PBE+D3(BJ) predicts that ordered Hf0.5Zr0.5SeTe [P2/m] has a formation energy from the elements of -1.08 eV per atom.
PBEsol predicts that the CoAl (10-10) surface [R-3m] (thickness t = 3.9 Å) has an E_surf of 1.94 J m-2.
PBEsol predicts that HfWIr2O8 [Pmmm] has an electronic DOS in a window of about ±0.4 eV centered on the Fermi energy of 0.400 states/eV per atom.
LDA gives the PtCuAl3 (11-20) surface [P3m1] (thickness t = 4.2 Å) a WF of 4.66 eV.